Simulation summary

HSE06 predicts that Sn_Ga accompanied by added H near the interface of an a-SiO2 layer on a-InGaZnO4 (model #2) (a-InGaZnO4 side of interface 1, d = 2.5 Å) (remark: one site in one model; includes a wider rearrangement of the stack; not checked against measurements) has a H dissociation energy to interstitial H 5.0 Å into a-InGaZnO4, E_F at the VBM of a-InGaZnO4 of -0.26 eV, an energy to release H to an interstitial site 5.0 Å into amorphous InGaZnO4, Fermi level at mid-gap of amorphous InGaZnO4 of -0.26 eV and an E_b(H) referenced to H interstitial 5.0 Å inside a-InGaZnO4, bound > 0, E_F = E_C of a-InGaZnO4 of -0.26 eV.